Computed values

interstitial F at the Si-terminated CoSi2(111)–Ta-terminated WC-type TaN(0001) coincidence boundary, most favourable interstitial site, a single solute atom per 0.86 nm², 7:12 in-plane cell ratio, misoriented by 10.9°, TaN strained -2.2%/-2.2% by DFT (r2SCAN) (remark: not checked against measurements; an idealized interface, with no sites tried inside the TaN) -> segregation energy from its most stable form, which pushes one Co off its site into an interstice, in bulk CoSi2 (negative if bound) -0.98 eV